Calculations on substitutional Mo (Ni site) at the (110) twin boundary of NiSi in the MnP structure (1.47 solute atoms per nm²) with r²SCAN yield a shortest Mo–Si interatomic distance of 2.39 Å, a shortest Mo–Ni interatomic distance of 2.62 Å, a Q$_{Bader}$ of solute Mo of 0.21 e and a grain boundary expansion relative to the clean boundary, measured along the boundary normal of 0.07 Å.